First-principles data

We ran MACE-MPA-0 (machine-learned potential) on Ti3Ni3Si2Ge (space group P-6) and found that its shear modulus (Hill average) is 78.97 GPa, its Young's modulus (Hill average) is 204.6 GPa, its elastic constant C11 is 238.5 GPa, its elastic constant C12 is 105.1 GPa, its elastic constant C13 is 142.2 GPa and its elastic constant C33 is 257.2 GPa. We ran DFT (r2SCAN) on In7AlP8 (space group Amm2) and found that its mean electron effective mass is 0.10 electron masses.